Computed values

1. BiFe2InO6 (R3): r²SCAN+U conduction-band effective mass parallel to the ab plane 1.4 mₑ, electron effective mass along c 14 mₑ
2. C14H18N2O (P-1): r²SCAN+rVV10 electron effective mass along a direction 7° from [100] 11 mₑ, conduction-band effective mass 5° off the ac-plane normal 16 mₑ, conduction-band effective mass at 6° from the normal to the (001) plane 38 mₑ